DFT results

According to DFT-PBE, Pd2Pt3Co5 in P2/m, monoclinic (no spin) has a calculated energy band gap of 0.00 eV.
According to DFT-r2SCAN, Zr2SrBaO6 in Amm2, orthorhombic has a calculated energy band gap of 3.76 eV.
According to DFT (LDA), In2SeS in Cm, monoclinic has a calculated energy band gap of 0.26 eV.
According to DFT-PBEsol, AlMn6Ge in P4/mmm, tetragonal (remark: not the ground state) has a calculated energy band gap of 0.00 eV.